DFT results

1. aqueous-phase scission of the silicon–germanium bond in Si(GeH$_3$)(OH)$_2$-GeH$_3$ (a molecular model for SiGe) by HF, 1 explicit waters beyond the reactants, c(etchant) = 1 mol/L, associative: B3LYP-D4/C-PCM (remark: this method missed its lab check; ωB97M-V's barriers for Ge and SiGe are far above those from measured etch rates) Gibbs energy rise at 25 °C (between the two points that set ωB97M-V's barrier) 88.3 kJ/mol
2. reaction of NH$_2$O⁻ with GeH$_2$(GeH$_3$)-H (a germanium cluster model) in water that breaks the Ge–H bond, with 3 extra explicit water molecules and 1 M etchant, via an associative route: B3LYP-D4/C-PCM (remark: this method missed its lab check; ωB97M-V's barriers for Ge and SiGe are far above those from measured etch rates) Gibbs energy rise at 25 °C (between the two points that set ωB97M-V's barrier) 128.8 kJ/mol
3. Si-N bond scission by aqueous HF in Si(NH$_2$)$_3$-NH$_2$ (a model cluster for Si3N4), no further explicit waters, etchant at 1 mol/L, associative path: B3LYP-D4/C-PCM (remark: this method missed its lab check; ωB97M-V's Si-N barriers are far below those from measured etch rates) Gibbs energy rise at 25 °C (between the two points that set ωB97M-V's barrier) 43.5 kJ/mol
4. H$_3$PO$_4$-assisted hydrolysis of the Ge–Si bond in the SiGe cluster model GeH(SiH$_3$)(OH)-SiH$_3$ in aqueous solution, explicit solvation by 3 extra waters, 1 molar etchant, direct channel, not via an adduct: B3LYP-D4/C-PCM (remark: this method missed its lab check; ωB97M-V's barriers for Ge and SiGe are far above those from measured etch rates) Gibbs energy rise at 25 °C (between the two points that set ωB97M-V's barrier) 174.9 kJ/mol
5. aqueous-phase attack of the OH⁻ ion that cleaves the Si–N bond of Si(NH$_2$)$_2$(OH)-NHSiH$_3$ (a cluster representing silicon nitride), with 2 extra explicit water molecules and 1 M etchant, via an associative route: B3LYP-D4/C-PCM (remark: this method missed its lab check; ωB97M-V's Si-N barriers are far below those from measured etch rates) Gibbs energy rise at 25 °C (between the two points that set ωB97M-V's barrier) 73.8 kJ/mol
6. the aqueous cleavage of the Si-C bond of Si(OH)3-CH3 (a cluster model of a low-k organosilicate) by OH⁻, 4 further explicit waters, etchant at 1 mol/L, associative path: B3LYP-D4/C-PCM (remark: this method missed its lab check; B3LYP-D4 and ωB97M-V disagree, so the saddle may be misplaced) Gibbs energy rise at 25 °C (between the two points that set ωB97M-V's barrier) 165.7 kJ/mol
7. aqueous cleavage of the Sc-N bond of Sc(OH)F(H$_2$O)-NHSc(OH)$_2$(H$_2$O) (a cluster model of ScN) by H$_2$O$_2$ (keeping its O-O bond), pathway with the entering group first bound to the metal, at 1 M etchant with 3 more explicit waters: B3LYP-D4/C-PCM (remark: this method missed its lab check; the metal has fewer neighbors than in many solids, so may react far more easily than its film; the metal may hold too few waters; ωB97M-V's barriers on metals are below measured ones; forms with a further bridge, which can be much lower, were left out) Gibbs energy rise at 25 °C (between the two points that set ωB97M-V's barrier) 54.4 kJ/mol
8. reaction of H$_2$PO$_4$⁻ with the cyclic Si(OH)$_2$O(SiH$_2$O) cluster in water (strained SiO$_2$ model, breaking the Si–O bond of Si(OH)$_2$-O), with 3 extra explicit water molecules and 1 M etchant, via an associative route: B3LYP-D4/C-PCM (remark: this method missed its lab check) Gibbs energy rise at 25 °C (between the two points that set ωB97M-V's barrier) 2.0 kJ/mol
9. oxidation reaction between H$_2$SO$_5$(aq) and the silicon-carbon bond of Si(OSiH$_3$)$_2$(OH)-CH$_3$ (cluster representation of a low-permittivity organosilicate), microsolvated by 3 additional waters, 1 M etchant with its components preassociated, oxidation via a stepwise route: B3LYP-D4/C-PCM (remark: this method missed its lab check; B3LYP-D4 and ωB97M-V disagree, so the saddle may be misplaced) Gibbs energy rise at 25 °C (between the two points that set ωB97M-V's barrier) 136.5 kJ/mol
10. the aqueous oxidation of the Si-H bond of SiH(CH3)2-H (a cluster model of hydrogen-rich SiC or SiCO) by H2O2, 3 further explicit waters, etchant at 1 mol/L, one-step oxidation: B3LYP-D4/C-PCM (remark: this method missed its lab check) Gibbs energy rise at 25 °C (between the two points that set ωB97M-V's barrier) 146.4 kJ/mol
11. aqueous-phase scission of the cadmium–tellurium bond in Cd(OH)(H$_2$O)$_2$-TeH (a molecular model for CdTe) by H$_3$PO$_4$, pathway with the entering group first bound to the metal, at 1 M etchant with 3 more explicit waters: B3LYP-D4/C-PCM (remark: this method missed its lab check; the metal has fewer neighbors than in many solids, so may react far more easily than its film; the metal may hold too few waters; ωB97M-V's barriers on metals are below measured ones) Gibbs energy rise at 25 °C (between the two points that set ωB97M-V's barrier) 75.1 kJ/mol
12. aqueous Si-O bond cleavage of Si(OH)F$_2$-OH by HF plus HCl, reactants plus 3 explicit H2O, preformed etchant complex conc. 1 M, associative mechanism: B3LYP-D4/C-PCM (remark: this method missed its lab check) Gibbs energy rise at 25 °C (between the two points that set ωB97M-V's barrier) 38.2 kJ/mol
13. H$_3$PO$_4$-assisted hydrolysis of the Si–Ge bond in the SiGe cluster model SiH$_3$-GeH$_3$ in aqueous solution, explicit solvation by 3 extra waters, 1 molar etchant, direct channel, not via an adduct: B3LYP-D4/C-PCM (remark: this method missed its lab check; ωB97M-V's barriers for Ge and SiGe are far above those from measured etch rates) Gibbs energy rise at 25 °C (between the two points that set ωB97M-V's barrier) 131.7 kJ/mol
14. Si–O bond cleavage in Si(OSiH$_3$)$_3$-OSiH$_3$ (a cluster model of SiO$_2$) by H$_2$PO$_4$⁻ in aqueous solution, with 3 extra explicit water molecules and 1 M etchant, via an associative route: B3LYP-D4/C-PCM (remark: this method missed its lab check) Gibbs energy rise at 25 °C (between the two points that set ωB97M-V's barrier) 68.4 kJ/mol
15. aqueous cleavage of the Ge-O bond of Ge(GeH3)3-OGeH3 (a cluster model of germanium's native oxide) by F⁻, with 3 extra explicit water molecules and 1 M etchant, via an associative route: B3LYP-D4/C-PCM (remark: this method missed its lab check; rough, as its top isn't a saddle) Gibbs energy rise at 25 °C (between the two points that set ωB97M-V's barrier) 91.0 kJ/mol
16. Ta–O bond cleavage in TaO(OH)$_2$-OTaO(OH)$_2$ (a cluster model of Ta$_2$O$_5$) by OH⁻ in aqueous solution, explicit solvation by 4 extra waters, 1 molar etchant, hydrolytic mechanism: B3LYP-D4/C-PCM (remark: this method missed its lab check; the metal has fewer neighbors than in many solids, so may react far more easily than its film; the metal may hold too few waters; ωB97M-V's barriers on metals are below measured ones; forms with a further bridge, which can be much lower, were left out) Gibbs energy rise at 25 °C (between the two points that set ωB97M-V's barrier) 55.9 kJ/mol